Relaxed structures from a DFT study of interstitial O near the interface of SiO2 on GaN(1-100)

They can include metastable forms and reference structures, such as a clean host or a free molecule. Learned potentials proposed many of the starting structures, and made any amorphous part.

A periodic cell (Ga160H8N160O141Si70), relaxed in HSE06:
539
Lattice="12.7344 10.3688 0 -12.7344 10.3688 0 -0.7418 0.9081 25.2844" pbc="T T T"
N -1.856 4.696 0.438
N -1.843 15.067 0.416
Ga -1.834 2.722 0.606
N 4.558 4.847 0.589
Ga 1.383 8.039 0.641
N -11.27 10.033 0.611
N 1.469 10.026 0.617
Ga -1.829 13.096 0.597
N 4.566 15.209 0.637
Ga 1.394 18.412 0.621
Ga 1.398 2.793 0.687
N -5.036 4.612 0.717
N 1.383 4.746 0.674
Ga -1.811 7.93 0.657
Ga -4.999 8.023 0.699
Ga 7.741 8.017 0.696
N -1.884 9.886 0.652
N 10.854 9.883 0.651
Ga 1.405 13.157 0.685
N -5.03 14.979 0.684
N 1.395 15.111 0.673
Ga -1.803 18.297 0.653
Ga -8.188 8.061 0.814
Ga 4.55 8.067 0.82
N -8.115 10.015 0.828
N 4.621 10.02 0.84
Ga -8.146 13.256 0.789
Ga 4.592 13.252 0.811
N -5.039 9.997 0.9
N 7.7 9.986 0.913
Ga -5.004 13.067 0.931
Ga 7.732 13.066 0.953
Ga -0.215 0.235 1.501
Ga -0.262 5.42 1.48
Ga -0.216 10.604 1.5
Ga -3.402 15.729 1.535
Ga -0.254 15.789 1.471
N -0.225 2.185 1.579
Ga -3.409 5.364 1.558
Ga 6.16 5.427 1.627
Ga 2.964 5.478 1.584
N -3.4 7.312 1.636
N -0.201 7.372 1.603
N -0.222 12.554 1.575
Ga 2.963 15.848 1.603
N -3.392 17.676 1.627
N -0.187 17.741 1.592
Ga -6.574 5.431 1.661
N -6.578 7.375 1.691
N 2.92 7.418 1.682
N 6.16 7.37 1.683
Ga -3.389 10.581 1.722
Ga 9.35 10.578 1.726
Ga -9.747 10.654 1.694
Ga 2.988 10.654 1.702
N -3.334 12.525 1.72
N 9.403 12.522 1.736
N -9.753 12.605 1.679
N 2.98 12.603 1.689
N 2.919 17.789 1.686
Ga -6.59 10.641 1.833
Ga 6.15 10.639 1.842
N -6.626 12.58 1.82
N 6.112 12.576 1.839
N -0.227 15.153 3.35
Ga -0.224 2.82 3.418
N -3.389 4.774 3.427
N -0.232 4.783 3.355
N 2.973 4.81 3.425
Ga -0.21 8.006 3.433
N -0.205 9.971 3.378
Ga -0.221 13.19 3.414
N -3.385 15.142 3.409
N 2.974 15.18 3.442
Ga -0.201 18.373 3.427
N -0.204 20.338 3.378
Ga -3.362 2.821 3.528
Ga 2.969 2.854 3.498
Ga -9.79 8.025 3.511
Ga -6.575 8.002 3.528
Ga -3.386 7.971 3.471
Ga 2.943 8.023 3.507
Ga 6.165 7.998 3.519
Ga 9.354 7.968 3.464
N -3.382 9.93 3.523
N 9.355 9.927 3.528
N -9.765 9.983 3.501
N 2.969 9.982 3.506
Ga -3.362 13.19 3.514
Ga 2.969 13.224 3.508
N -6.582 15.172 3.473
N 6.152 15.173 3.501
N 6.153 9.949 3.612
N -6.584 9.951 3.605
Ga -6.584 13.223 3.594
Ga 6.151 13.223 3.612
Ga 1.353 5.427 4.334
Ga -1.788 15.786 4.34
Ga 1.353 15.797 4.342
N -1.771 2.179 4.414
N 1.36 2.204 4.376
Ga -4.967 5.423 4.398
Ga -1.79 5.418 4.351
Ga 4.552 5.442 4.386
N -8.191 7.389 4.432
N -4.972 7.367 4.428
N -1.782 7.368 4.395
N 1.354 7.379 4.411
N 4.546 7.387 4.416
N 7.767 7.365 4.416
Ga -11.379 10.617 4.371
Ga -4.964 10.597 4.449
Ga -1.771 10.592 4.378
Ga 1.354 10.618 4.372
Ga 10.966 10.59 4.382
N -1.772 12.549 4.405
N -8.193 12.571 4.448
N -4.96 12.557 4.437
N 1.359 12.574 4.38
Ga -4.966 15.789 4.376
Ga 4.549 15.813 4.409
N -1.775 17.736 4.388
N 1.357 17.748 4.416
Ga -8.191 10.616 4.456
Ga 4.545 10.618 4.459
Ga 7.774 10.596 4.454
N 4.54 12.573 4.461
N 7.776 12.556 4.452
Ga -1.79 2.828 6.238
Ga 1.368 2.833 6.213
N -4.968 4.786 6.238
N -1.795 4.784 6.202
N 1.368 4.79 6.186
N 4.569 4.793 6.222
Ga -1.778 8.008 6.236
Ga 1.373 8.017 6.245
N -11.362 9.972 6.212
N -1.779 9.962 6.22
N 1.374 9.974 6.212
N 10.955 9.961 6.224
Ga -1.789 13.198 6.23
Ga 1.368 13.205 6.218
N -4.967 15.154 6.218
N -1.791 15.154 6.193
N 1.371 15.161 6.194
N 4.567 15.166 6.246
Ga -1.774 18.376 6.231
Ga -8.179 8.016 6.274
Ga -4.97 8.009 6.265
Ga 4.558 8.019 6.253
Ga 7.766 8.009 6.252
N -8.181 9.966 6.272
N -4.971 9.96 6.271
N 4.554 9.97 6.273
N 7.765 9.962 6.276
Ga -8.175 13.208 6.263
Ga -4.964 13.199 6.26
Ga 4.559 13.213 6.277
Ga 7.771 13.2 6.275
Ga 1.376 18.385 6.252
Ga -0.212 5.424 7.142
Ga 2.962 5.43 7.117
Ga -3.368 10.604 7.149
N -9.777 12.56 7.133
N 2.956 12.567 7.147
Ga -6.563 15.795 7.136
Ga -3.373 15.789 7.142
Ga -0.212 15.795 7.143
Ga 2.958 15.801 7.141
N -0.209 2.19 7.152
Ga -6.561 5.427 7.161
Ga -3.373 5.42 7.158
N -6.576 7.377 7.18
N -3.363 7.372 7.166
N -0.197 7.378 7.198
N 2.965 7.383 7.174
N 6.156 7.378 7.157
Ga -9.78 10.606 7.157
Ga -6.577 10.604 7.16
Ga -0.201 10.605 7.152
Ga 2.955 10.613 7.156
Ga 6.158 10.609 7.161
Ga 9.368 10.604 7.157
N -6.566 12.562 7.154
N -3.373 12.561 7.171
N -0.21 12.561 7.151
N 6.168 12.567 7.17
N 9.361 12.561 7.185
N -3.364 17.741 7.151
N -0.195 17.746 7.201
N 2.959 17.753 7.203
Ga -0.201 20.972 7.155
N 2.974 4.787 8.943
Ga -0.216 2.831 8.977
N -3.374 4.784 9
N -0.214 4.791 8.986
Ga -6.572 8.012 9.021
Ga -3.348 8.014 8.998
Ga -0.173 8.016 9.049
Ga 2.981 8.027 9.018
Ga 6.155 8.017 8.994
N -9.769 9.964 8.985
N -6.578 9.961 8.981
N -3.375 9.97 8.977
N -0.196 9.967 8.984
N 2.966 9.974 8.983
N 6.153 9.968 8.981
N 9.357 9.971 8.988
Ga -9.763 13.198 8.954
Ga -6.56 13.206 8.98
Ga -3.385 13.204 9.008
Ga -0.216 13.209 8.975
Ga 2.971 13.209 8.968
Ga 6.176 13.211 8.999
Ga 9.351 13.202 9.024
N -6.554 15.159 8.974
N -3.373 15.154 8.984
N -0.212 15.165 8.988
N 2.967 15.166 8.974
N 6.185 15.164 9.004
Ga -3.358 18.384 8.982
N -0.2 20.329 8.986
Ga -0.175 18.381 9.053
Ga 2.968 18.389 9.059
N 1.381 2.163 9.842
N -1.792 2.193 9.935
Ga -1.799 5.414 9.95
Ga 1.395 5.445 9.874
Ga 4.57 5.438 9.856
N -4.947 7.359 9.889
N 7.771 7.359 9.852
Ga -11.348 10.57 9.926
Ga -8.174 10.588 9.9
Ga -4.986 10.618 9.869
Ga -1.786 10.614 9.888
Ga 1.389 10.592 9.922
Ga 4.56 10.597 9.903
Ga 7.744 10.625 9.875
Ga 10.951 10.602 9.905
N -8.159 12.549 9.852
N -4.984 12.576 9.937
N -1.793 12.575 9.928
N 1.378 12.555 9.857
N 4.574 12.559 9.872
Ga -4.96 15.775 9.918
Ga -1.8 15.784 9.941
Ga 1.38 15.826 9.905
Ga 4.57 15.807 9.883
N -1.777 17.737 9.947
Ga -4.95 5.405 9.953
N -8.172 7.388 9.985
N -1.765 7.371 9.973
N 1.433 7.394 10.015
N 4.563 7.39 9.96
N 7.75 12.583 9.961
N 1.408 17.769 10.076
Ga 1.402 2.838 11.62
Ga 7.774 8.031 11.639
Ga -8.168 13.21 11.649
Ga 1.389 13.25 11.634
N 1.411 4.789 11.668
N 4.574 4.797 11.655
Ga -4.924 8.033 11.679
N 10.95 9.95 11.72
N -8.19 9.954 11.718
N -4.997 9.976 11.669
N -1.791 9.972 11.697
N 4.539 9.96 11.72
N 7.723 9.976 11.671
Ga 4.565 13.215 11.675
N 1.375 15.212 11.715
N 4.577 15.173 11.688
Ga -1.789 2.828 11.772
N -4.923 4.781 11.82
N -1.833 4.774 11.795
Ga -8.14 8.022 11.848
Ga -1.762 8.034 11.804
Ga 4.593 8.022 11.826
N -11.342 9.929 11.753
N 1.396 9.947 11.752
Ga -5.01 13.203 11.795
Ga -1.787 13.228 11.764
Ga 7.726 13.203 11.827
N -4.942 15.143 11.773
N -1.825 15.175 11.796
Ga -1.777 18.371 11.77
Ga 1.498 8.023 11.914
Ga 1.418 18.381 12.011
N -9.763 12.581 12.509
N 2.957 12.599 12.524
N -0.151 2.135 12.605
Ga 3 5.407 12.635
N -6.462 7.334 12.621
N 6.254 7.323 12.597
Ga -3.399 10.595 12.587
Ga -0.208 10.575 12.643
Ga 9.328 10.569 12.591
N -3.387 12.527 12.627
N -0.155 12.541 12.6
N 9.347 12.502 12.645
Ga -6.581 15.737 12.631
N -3.416 17.789 12.642
Ga -0.173 5.303 12.654
N -0.124 7.258 12.682
N -3.364 7.436 12.724
Ga -6.587 10.544 12.652
Ga 6.138 10.538 12.669
Ga -9.76 10.605 12.709
Ga 2.972 10.619 12.717
N -6.629 12.505 12.7
N 6.101 12.505 12.737
Ga -0.207 15.747 12.738
Ga 6.163 15.745 12.666
Ga 2.996 15.787 12.659
Ga -0.196 20.907 12.685
Ga -3.363 5.448 12.846
Ga -3.399 15.81 12.795
N -0.24 17.699 12.903
N 3.116 7.376 13.058
N 3.112 17.745 13.104
H -3.362 12.802 13.609
H 9.385 12.767 13.629
O 2.927 4.44 14.134
O 0.143 7.293 14.114
Si -9.813 13.225 14.147
Si 0.064 2.769 14.226
O -0.146 4.348 14.196
Si 6.346 7.94 14.248
O -6.648 9.544 14.177
O 6.069 9.51 14.178
O -3.597 9.805 14.185
O 9.144 9.761 14.185
H -9.851 10.268 14.19
H 2.894 10.252 14.196
Si 0.041 13.151 14.237
Si 2.896 13.237 14.164
O -0.18 14.73 14.242
O -6.729 14.765 14.156
O 2.891 14.821 14.157
O 6 14.771 14.192
Si -6.36 7.979 14.262
Si -3.513 8.218 14.326
O -0.459 9.808 14.26
Si -6.956 13.197 14.307
Si 5.76 13.204 14.343
Si -3.533 18.537 14.251
O -0.246 19.987 14.264
Si -0.596 18.448 14.509
O -3.265 5.103 14.638
O -3.35 15.417 14.577
O 1.531 2.305 14.767
O -8.437 12.71 14.803
O 1.506 12.682 14.781
O 4.271 12.724 14.822
O 5.167 7.04 14.907
O -7.523 7.091 14.946
Si 3.598 7.488 14.868
O -4.914 7.631 14.92
O 7.808 7.591 14.882
Si 3.639 17.871 14.887
O -2.14 18.116 14.928
Si -0.662 8.434 15.012
O -1.09 12.343 15.046
O -1.063 1.986 15.072
O -2.185 7.882 15.166
O -6.029 12.519 15.407
O 6.657 12.523 15.465
O -9.041 8.935 15.688
O 3.732 8.876 15.738
O 2.688 6.493 15.757
O 2.854 16.839 15.842
O 0.155 17.766 15.756
Si -3.463 15.089 16.143
Si -3.373 4.758 16.204
O -4.811 4.119 16.53
O 0.003 8.392 16.454
O -2.506 13.86 16.542
O -4.927 14.547 16.534
Si -1.327 2.38 16.612
O -2.3 3.632 16.631
Si -1.432 12.703 16.572
Si -5.508 13.085 16.825
Si 7.279 13.063 16.848
O 8.258 11.834 17.145
O -4.545 11.868 17.208
O -3.128 16.223 17.239
O 0.08 2.779 17.286
O -3.177 5.918 17.315
Si -8.857 9.194 17.295
O -0.092 13.257 17.267
Si 2.538 6.352 17.377
Si 3.695 9.092 17.361
O -1.987 11.41 17.365
O 10.809 11.49 17.417
Si 0.091 17.953 17.375
O 2.483 10.162 17.504
Si 2.794 16.809 17.472
O -9.985 10.301 17.646
O 0.361 19.531 17.6
O 0.98 6.415 17.82
Si 0.015 7.716 17.919
O 1.254 16.972 17.927
O 3.21 5.022 17.995
O 3.293 7.648 17.978
O -9.103 7.734 17.966
O -7.486 9.688 18.027
O -6.54 13.327 18.022
O 6.322 13.316 18.106
Si -3.385 11.423 18.19
Si 9.389 11.441 18.185
O 3.428 15.495 18.154
O -1.244 17.607 18.186
O 4.974 9.525 18.286
O -1.424 7.363 18.482
Si -11.332 9.998 18.492
Si -2.612 16.871 18.617
Si -2.764 6.525 18.747
O -3.684 9.966 18.749
O 9.161 9.975 18.73
Si 1.541 10.133 18.817
Si 0.356 12.994 18.791
Si 0.392 2.521 18.85
O 0.607 8.834 18.898
O 0.655 11.436 18.967
O -11.96 11.346 19.069
O 1.62 13.887 19.084
O -3.774 17.856 19.127
O 1.559 3.476 19.307
Si 3.021 4.073 19.304
O -3.964 7.467 19.268
O 4.122 13.196 19.346
Si 3.087 14.423 19.328
O -3.31 12.543 19.354
O 9.354 12.542 19.372
O -8.665 13.233 19.357
Si 5.698 12.923 19.533
Si -7.081 12.998 19.495
Si -7.15 9.925 19.623
O -0.875 2.941 19.731
O 1.814 19.397 19.691
Si 8.628 8.9 19.793
Si 5.635 9.813 19.776
O -0.821 13.4 19.797
Si -4.221 8.936 19.862
O 5.98 11.383 19.851
O -6.776 11.472 19.873
O -2.316 15.939 19.93
O -2.422 5.523 19.987
O 7.031 9.018 19.969
O 2.571 10.022 20.025
O -5.822 9.104 20.081
Si -2.182 2.359 20.447
O -8.455 9.597 20.541
Si -2.143 12.768 20.452
O 3.157 4.855 20.693
O -6.432 13.911 20.669
O 3.275 7.398 20.776
Si -9.838 8.791 20.842
O 6.305 13.771 20.779
O 3.109 15.059 20.804
O 3.299 17.618 20.901
O -1.772 11.304 20.991
O 10.929 11.262 20.966
Si 3.144 8.975 21.089
O 4.71 9.447 21.076
O 5.489 5.982 21.181
O 9.458 9.093 21.184
O -3.317 9.164 21.203
O -4.588 15.731 21.16
O 5.451 16.198 21.233
O -4.625 5.259 21.255
Si -2.996 15.445 21.325
Si -3.031 5.007 21.396
Si 3.879 6.066 21.425
O -2.69 3.429 21.536
O -2.71 13.856 21.495
Si -6.091 15.249 21.503
Si 3.854 16.272 21.527
Si 6.617 15.129 21.59
O -0.69 8.965 21.811
Si -2.009 9.927 21.801
O -0.668 19.335 21.799
Si -2.004 20.267 21.799
O -10.677 9.144 22.163
O 2.038 9.014 22.252
O -2.393 16.124 22.704
O -2.409 5.706 22.752
Si 0.554 9.233 22.848
Si 0.583 19.646 22.813
O 3.481 5.945 23.006
O 0.326 10.829 23.148
O -12.425 10.861 23.137
O -6.111 15.087 23.125
O 3.466 16.186 23.108
O 6.583 15.037 23.214
O -2.209 10.425 23.319
O 10.518 10.414 23.309
O -4.522 11.05 23.832
O 8.214 11.04 23.836
O 2.64 11.255 23.85
O -4.489 6.558 23.947
O -7.307 11.08 23.892
O 5.432 11.084 23.909
O -10.109 11.26 23.852
O -4.469 16.947 23.937
Si -2.884 6.44 24.126
O 5.628 6.851 24.147
Si -2.864 16.822 24.1
O -7.119 6.844 24.161
O 0.485 8.384 24.212
Si -5.855 16.227 24.237
O 0.55 18.788 24.175
Si -5.873 5.848 24.274
Si 4.032 6.664 24.335
Si -2.99 11.403 24.295
Si 9.747 11.396 24.293
Si 1.105 11.637 24.275
Si -11.64 11.653 24.272
O -2.639 2.588 24.382
O 0.783 2.845 24.373
O -2.342 7.907 24.38
O -2.639 12.963 24.374
O 0.79 13.198 24.374
Si 4.024 17.001 24.376
O -2.308 18.281 24.374
O -9.277 8.106 24.536
O 3.481 8.14 24.529
H -5.674 8.73 24.471
H 7.063 8.735 24.467
Si -5.874 11.552 24.541
Si -8.707 11.673 24.502
Si 4.035 11.676 24.516
O -8.666 13.265 24.538
Si 6.868 11.54 24.557
O -5.78 13.126 24.644
O 4.071 13.268 24.556
O 6.978 13.109 24.676
H 0.664 5.998 24.995
H 0.687 16.361 24.995
